Calculated properties

Q: What does revPBE+D3(BJ) give for BiSSb3Se2Te3 (Cm) (+1.2% shear strain between [010] and [100])?
A: The E_strained − E_unstrained is 0.460 meV/atom and the shear stress τ is 0.432 GPa.

Q: What does SevenNet-0+D3(BJ) (machine-learned potential) give for ordered Hf0.75Zr0.25O2 (Amm2) (+1.5% biaxial strain in the (001) plane, other dimensions held)?
A: The E_strained − E_unstrained is 8.934 meV/atom and the average in-plane stress (σxx + σyy)/2 (tensile > 0) is 8.372 GPa.

Q: What does DFT-PBE give for Br6Cs2PbSn (P4/mmm) (+1.2% biaxial strain in the (110) plane)?
A: The E_strained − E_unstrained is 1.109 meV/atom and the average in-plane stress (σxx + σyy)/2 (tensile > 0) is 0.348 GPa.

Task: estimate the DFT-PBEsol result for H4Na2Pt (I4/mmm) (-3% biaxial strain in the (100) plane).
Answer: E_strained − E_unstrained 4.806 meV/atom and average in-plane stress (σxx + σyy)/2 (tensile > 0) -1.942 GPa

Task: estimate the SevenNet-0 (machine-learned potential) result for K2O6SbTa (P4/mmm) (+1% uniaxial strain along [110]).
Answer: E_strained − E_unstrained 1.048 meV/atom and longitudinal stress in uniaxial tension (+) or compression (−) 2.577 GPa

Q: What does DFT (LDA) give for trigonal Se (P3221) (+2% biaxial strain in the (0001) plane, other dimensions held)?
A: The E_strained − E_unstrained is 2.437 meV/atom and the average in-plane stress (σxx + σyy)/2 (tensile > 0) is 1.164 GPa.

Q: What does PET-OMat-S (machine-learned potential) give for CCaO3 (Pnma) (+2% biaxial strain in the (010) plane, other dimensions held)?
A: The E_strained − E_unstrained is 4.222 meV/atom and the average in-plane stress (σxx + σyy)/2 (tensile > 0) is 2.483 GPa.

Q: What does SevenNet-l3i5 (machine-learned potential) give for InGaN2 (P3m1) (+2% biaxial strain in the (0001) plane)?
A: The E_strained − E_unstrained is 9.396 meV/atom and the average in-plane stress (σxx + σyy)/2 (tensile > 0) is 5.241 GPa.

Task: estimate the DFT (LDA) result for ordered In0.125Ga0.875Te0.375Se0.625 (P3m1) (+2.25% shear strain between [11-20] and [0001]).
Answer: E_strained − E_unstrained 0.319 meV/atom and shear stress τ 0.178 GPa

Q: What does DFT-PBE give for ordered Cd0.625Hg0.125Zn0.25Se (P3m1) (+2% uniaxial strain along [0001])?
A: The E_strained − E_unstrained is 2.153 meV/atom and the longitudinal stress in uniaxial tension (+) or compression (−) is 1.315 GPa.

Q: What does SevenNet-l3i5 (machine-learned potential) give for Fe3Li4MoP4 (Amm2) (-1% biaxial strain in the (100) plane)?
A: The E_strained − E_unstrained is 1.255 meV/atom and the average in-plane stress (σxx + σyy)/2 (tensile > 0) is -1.450 GPa.

Q: What does PBE+D3 give for SSe5Sn3 (R3) (+0.75% biaxial strain in the (0001) plane)?
A: The E_strained − E_unstrained is 1.053 meV/atom and the average in-plane stress (σxx + σyy)/2 (tensile > 0) is 0.822 GPa.